First-principles data

r²SCAN shifted to the HSE06 gap predicts that tetragonal Cu2LuGdO2Te2 (P4mm) has a refractive index in the long-wavelength limit of 2.84, an electronic part of the relative permittivity (εel) of 8.09, a refractive index n (λ = 589 nm) of 3.17, a long-wavelength Δn of 0.023, a birefringence at 589 nm of 0.092 and a direct optical absorption onset E_onset at 1 μm⁻¹ of 2.28 eV.
DFT-r2SCAN predicts that Ca3ZnAl3Si2 (P-62m) has a (ρλ)_max (worst transport axis) of 26.6 ×10⁻¹⁶ Ω m².